Simulation summary

## MgO (space group Fm-3m), Os on Mg's site, in its lowest form at each charge
DD-r2SCAN results
remark: not checked against measurements
trap level Et − Ev (1+/0): 4.64 eV
dε(+1/0)/dP, referenced to the VBM: -2 meV/GPa
pressure coefficient of EC − ε(+1/0): 66 meV/GPa